{"compound": "CH3CH2OH* → CH3CHOH* + H* on EtCp-precovered Ru(0001) (1.9 EtCp/nm²)", "system": "supercell area of 1.59 nm²", "method": "rev-vdW-DF2", "C-H bond length in the transition state (breaking bond) [Å]": 1.49, "absolute value of the transition-state imaginary frequency, frozen slab [cm^-1]": 947, "net atomic Bader charges summed over the adsorbate in the transition state [e]": -0.18, "zero-point energy contribution to the forward activation barrier [eV]": -0.18}
{"compound": "decomposition of surface-bound HCOOH to surface-bound COOH and hydrogen adatom on Ir(211)", "method": "rev-vdW-DF2", "remark": "the saddle is mainly another motion than the bond's breaking", "C-H bond length in the transition state (breaking bond) [Å]": 1.16, "absolute value of the transition-state imaginary frequency, frozen slab [cm^-1]": 231, "net atomic Bader charges summed over the adsorbate in the transition state [e]": -0.27, "zero-point energy contribution to the forward activation barrier [eV]": -0.07}
{"compound": "the reaction Ta(CH3CH(CH2)CH3)Br4* → Ta(CH3C(CH2)CH3)Br4* + H* on Al-terminated Al3Ta(110)", "method": "rev-vdW-DF2", "remark": "the barrier may be too low, as DFT didn't follow the whole path", "C-H bond length in the transition state (breaking bond) [Å]": 2.02, "absolute value of the transition-state imaginary frequency, frozen slab [cm^-1]": 130, "net atomic Bader charges summed over the adsorbate in the transition state [e]": -2.48, "zero-point energy contribution to the forward activation barrier [eV]": -0.29}
{"compound": "reaction cyclo[CH2CH2CH2CHCHCH]* → chd* + H* on Si-terminated C49-TiSi2(021) (axes a < c < b)", "system": "chd: 1,3-cyclohexadiene", "method": "rev-vdW-DF2", "C-H bond length in the transition state (breaking bond) [Å]": 1.71, "absolute value of the transition-state imaginary frequency, frozen slab [cm^-1]": 666, "net atomic Bader charges summed over the adsorbate in the transition state [e]": -0.99, "zero-point energy contribution to the forward activation barrier [eV]": -0.17}
{"compound": "hydrogen loss from adsorbed CH3CH2CH2 (CH3CH2CH2* → CH3CHCH2* + H*) on the Ni/Si-terminated NiSi(010) slab with bulk axes b < a < c", "method": "rev-vdW-DF2", "C-H bond length in the transition state (breaking bond) [Å]": 2.01, "absolute value of the transition-state imaginary frequency, frozen slab [cm^-1]": 194, "net atomic Bader charges summed over the adsorbate in the transition state [e]": -0.68, "zero-point energy contribution to the forward activation barrier [eV]": -0.16}
{"compound": "CCHCHCHCHC + O → CCHCHCCHC + OH reaction with all species adsorbed on Rh(111)", "method": "rev-vdW-DF2", "C-H bond length in the transition state (breaking bond) [Å]": 1.39, "H-O bond length in the transition state (forming bond) [Å]": 1.25, "absolute value of the transition-state imaginary frequency, frozen slab [cm^-1]": 1482, "net atomic Bader charges summed over the adsorbate in the transition state [e]": -1.22, "zero-point energy contribution to the forward activation barrier [eV]": -0.19}
{"compound": "CH3C(CH3)N* → CH3C(CH2)N* + H* on the Si-terminated Mo3Si(110) surface", "method": "rev-vdW-DF2", "C-H bond length in the transition state (breaking bond) [Å]": 1.62, "absolute value of the transition-state imaginary frequency, frozen slab [cm^-1]": 827, "net atomic Bader charges summed over the adsorbate in the transition state [e]": -1.36, "zero-point energy contribution to the forward activation barrier [eV]": -0.17}
{"compound": "CH3N(CH3)CHC(CH2)O + O → CH3N(CH2)CHC(CH2)O + OH reaction with all species adsorbed on Cu(111)", "method": "rev-vdW-DF2", "C-H bond length in the transition state (breaking bond) [Å]": 1.45, "H-O bond length in the transition state (forming bond) [Å]": 1.15, "absolute value of the transition-state imaginary frequency, frozen slab [cm^-1]": 968, "net atomic Bader charges summed over the adsorbate in the transition state [e]": -1.03, "zero-point energy contribution to the forward activation barrier [eV]": -0.12}
{"compound": "the reaction CH3CH2CH2CH3* → CH3CH2CH2CH2* + H* on Al-terminated Al3Ti(110)", "method": "rev-vdW-DF2", "C-H bond length in the transition state (breaking bond) [Å]": 1.65, "absolute value of the transition-state imaginary frequency, frozen slab [cm^-1]": 1201, "net atomic Bader charges summed over the adsorbate in the transition state [e]": -0.97, "zero-point energy contribution to the forward activation barrier [eV]": -0.18}
{"compound": "decomposition of surface-bound CH3CH2CH to surface-bound CH3CH2C and hydrogen adatom on Mo(321)", "method": "rev-vdW-DF2", "C-H bond length in the transition state (breaking bond) [Å]": 1.38, "absolute value of the transition-state imaginary frequency, frozen slab [cm^-1]": 518, "net atomic Bader charges summed over the adsorbate in the transition state [e]": -0.98, "zero-point energy contribution to the forward activation barrier [eV]": -0.11}
{"compound": "surface decomposition of CH3CHCH2* to CH2CHCH2* + H* on the Al termination of θ-CuAl2(001)", "method": "rev-vdW-DF2", "C-H bond length in the transition state (breaking bond) [Å]": 1.71, "absolute value of the transition-state imaginary frequency, frozen slab [cm^-1]": 682, "net atomic Bader charges summed over the adsorbate in the transition state [e]": -1.44, "zero-point energy contribution to the forward activation barrier [eV]": -0.18}
{"compound": "the reaction cyclo[C(CHCH3)CCHCHCH]* → cyclo[C(CHCH3)CCCHCH]* + H* on Si-terminated NiSi2(111)", "method": "rev-vdW-DF2", "C-H bond length in the transition state (breaking bond) [Å]": 1.81, "absolute value of the transition-state imaginary frequency, frozen slab [cm^-1]": 976, "net atomic Bader charges summed over the adsorbate in the transition state [e]": -2.21, "zero-point energy contribution to the forward activation barrier [eV]": -0.20}
{"compound": "surface reaction CH3CNCH3_ads → CH3NCCH2_ads + H_ads on Al3Sc(111), Al/Sc termination", "method": "rev-vdW-DF2", "C-H bond length in the transition state (breaking bond) [Å]": 1.57, "absolute value of the transition-state imaginary frequency, frozen slab [cm^-1]": 1069, "net atomic Bader charges summed over the adsorbate in the transition state [e]": -1.94, "zero-point energy contribution to the forward activation barrier [eV]": -0.16}
{"compound": "surface reaction C2H5_ads → CH3CH_ads + H_ads on CoSi(100), Co/Si termination", "method": "rev-vdW-DF2", "C-H bond length in the transition state (breaking bond) [Å]": 1.83, "absolute value of the transition-state imaginary frequency, frozen slab [cm^-1]": 418, "net atomic Bader charges summed over the adsorbate in the transition state [e]": -0.83, "zero-point energy contribution to the forward activation barrier [eV]": -0.12}
{"compound": "the reaction CH3C(CH2)C(CH3)CH3* → dmbd* + H* on Al-terminated RuAl(100)", "system": "dmbd: 2,3-dimethylbutadiene", "method": "rev-vdW-DF2", "C-H bond length in the transition state (breaking bond) [Å]": 1.49, "absolute value of the transition-state imaginary frequency, frozen slab [cm^-1]": 1381, "net atomic Bader charges summed over the adsorbate in the transition state [e]": -1.36, "zero-point energy contribution to the forward activation barrier [eV]": -0.16}
{"compound": "reaction TiCp2* → Ti(cyclo[CCHCHCHCH])(Cp)* + H* on N/Ti-terminated TiN(100)", "method": "rev-vdW-DF2", "C-H bond length in the transition state (breaking bond) [Å]": 1.51, "absolute value of the transition-state imaginary frequency, frozen slab [cm^-1]": 1220, "net atomic Bader charges summed over the adsorbate in the transition state [e]": 0.12, "zero-point energy contribution to the forward activation barrier [eV]": -0.12}
{"compound": "decomposition of surface-bound HN(CH3)2 to surface-bound CH3NHCH2 and hydrogen adatom on Co(0001)", "method": "rev-vdW-DF2", "C-H bond length in the transition state (breaking bond) [Å]": 1.52, "absolute value of the transition-state imaginary frequency, frozen slab [cm^-1]": 983, "net atomic Bader charges summed over the adsorbate in the transition state [e]": -0.13, "zero-point energy contribution to the forward activation barrier [eV]": -0.17}
{"compound": "dissociation of adsorbed CH2N into adsorbed HCN and an adsorbed H atom on Al-terminated γ-TiAl(110)", "method": "rev-vdW-DF2", "C-H bond length in the transition state (breaking bond) [Å]": 1.53, "absolute value of the transition-state imaginary frequency, frozen slab [cm^-1]": 900, "net atomic Bader charges summed over the adsorbate in the transition state [e]": -2.32, "zero-point energy contribution to the forward activation barrier [eV]": -0.14}
{"compound": "decomposition of surface-bound CH3CH2CHC to surface-bound CH3CHCHC and hydrogen adatom on W(110)", "method": "rev-vdW-DF2", "C-H bond length in the transition state (breaking bond) [Å]": 1.51, "absolute value of the transition-state imaginary frequency, frozen slab [cm^-1]": 937, "net atomic Bader charges summed over the adsorbate in the transition state [e]": -1.29, "zero-point energy contribution to the forward activation barrier [eV]": -0.13}
{"compound": "CH3C(CH2)NCH* → CH3C(CH)NCH* + H* on the Si-terminated CoSi2(111) surface", "method": "rev-vdW-DF2", "C-H bond length in the transition state (breaking bond) [Å]": 1.68, "absolute value of the transition-state imaginary frequency, frozen slab [cm^-1]": 604, "net atomic Bader charges summed over the adsorbate in the transition state [e]": -2.01, "zero-point energy contribution to the forward activation barrier [eV]": -0.15}
{"compound": "CH3C(O)CHC(CH2)O + O → CH2C(O)CHC(CH2)O + OH reaction with all species adsorbed on Pt(111)", "method": "rev-vdW-DF2", "remark": "the barrier may be too low, as DFT didn't follow the whole path", "C-H bond length in the transition state (breaking bond) [Å]": 1.59, "H-O bond length in the transition state (forming bond) [Å]": 1.10, "absolute value of the transition-state imaginary frequency, frozen slab [cm^-1]": 297, "net atomic Bader charges summed over the adsorbate in the transition state [e]": -1.02, "zero-point energy contribution to the forward activation barrier [eV]": -0.12}
{"compound": "reaction cyclo[CCHCHCHCHCH]* → cyclo[CCCHCHCHCH]* + H* on Si-terminated TiSi(210) (axes b < c < a)", "method": "rev-vdW-DF2", "C-H bond length in the transition state (breaking bond) [Å]": 1.68, "absolute value of the transition-state imaginary frequency, frozen slab [cm^-1]": 997, "net atomic Bader charges summed over the adsorbate in the transition state [e]": -1.40, "zero-point energy contribution to the forward activation barrier [eV]": -0.17}
{"compound": "bond cleavage in CH3* yielding CH2* + H* on ε-TaN(10-11) terminated by N atoms", "method": "rev-vdW-DF2", "C-H bond length in the transition state (breaking bond) [Å]": 1.47, "absolute value of the transition-state imaginary frequency, frozen slab [cm^-1]": 1105, "net atomic Bader charges summed over the adsorbate in the transition state [e]": -0.83, "zero-point energy contribution to the forward activation barrier [eV]": -0.10}
{"compound": "the reaction CH2NH* → CHNH* + H* on Si-terminated PtSi(011) (axes b < a < c)", "method": "rev-vdW-DF2", "C-H bond length in the transition state (breaking bond) [Å]": 1.55, "absolute value of the transition-state imaginary frequency, frozen slab [cm^-1]": 906, "net atomic Bader charges summed over the adsorbate in the transition state [e]": -1.02, "zero-point energy contribution to the forward activation barrier [eV]": -0.13}
{"compound": "the reaction CH3NCCH* → CH2NCCH* + H* on Al/Co-terminated CoAl(110)", "method": "rev-vdW-DF2", "C-H bond length in the transition state (breaking bond) [Å]": 1.61, "absolute value of the transition-state imaginary frequency, frozen slab [cm^-1]": 489, "net atomic Bader charges summed over the adsorbate in the transition state [e]": -1.31, "zero-point energy contribution to the forward activation barrier [eV]": -0.19}
{"compound": "reaction Ni(CH3CH(CH2)CH3)(tmeda)Cl* → Ni(CH3C(CH2)CH3)(tmeda)Cl* + H* on Al/Ni-terminated NiAl(110)", "system": "tmeda: tetramethylethylenediamine", "method": "rev-vdW-DF2", "C-H bond length in the transition state (breaking bond) [Å]": 1.96, "absolute value of the transition-state imaginary frequency, frozen slab [cm^-1]": 219, "net atomic Bader charges summed over the adsorbate in the transition state [e]": -0.18, "zero-point energy contribution to the forward activation barrier [eV]": -0.25}
{"compound": "CH3CNC(CH3)NC(CH2)CH2_ad → CH2C(CH2)NC(CH3)NCCH2_ad + H_ad on δ-Ni2Si (100) (Ni-terminated, axes b < a < c)", "method": "rev-vdW-DF2", "C-H bond length in the transition state (breaking bond) [Å]": 1.54, "absolute value of the transition-state imaginary frequency, frozen slab [cm^-1]": 938, "net atomic Bader charges summed over the adsorbate in the transition state [e]": -1.24, "zero-point energy contribution to the forward activation barrier [eV]": -0.16}
{"compound": "scission of CH3C* into CH2C* and H* on the (011) face of IrSi terminated by Si (axes b < a < c)", "method": "rev-vdW-DF2", "C-H bond length in the transition state (breaking bond) [Å]": 1.50, "absolute value of the transition-state imaginary frequency, frozen slab [cm^-1]": 838, "net atomic Bader charges summed over the adsorbate in the transition state [e]": -0.86, "zero-point energy contribution to the forward activation barrier [eV]": -0.13}
{"compound": "surface reaction CH3CH* → CH2CH* + H* on the Si-terminated MnP-type RhSi(011) surface (axes b < a < c)", "method": "rev-vdW-DF2", "C-H bond length in the transition state (breaking bond) [Å]": 1.59, "absolute value of the transition-state imaginary frequency, frozen slab [cm^-1]": 780, "net atomic Bader charges summed over the adsorbate in the transition state [e]": -0.69, "zero-point energy contribution to the forward activation barrier [eV]": -0.16}
{"compound": "reaction CH3CH* → CH3C* + H* on Si-terminated ZrSi2(021) (axes c < a < b)", "method": "rev-vdW-DF2", "C-H bond length in the transition state (breaking bond) [Å]": 1.63, "absolute value of the transition-state imaginary frequency, frozen slab [cm^-1]": 1083, "net atomic Bader charges summed over the adsorbate in the transition state [e]": -1.45, "zero-point energy contribution to the forward activation barrier [eV]": -0.14}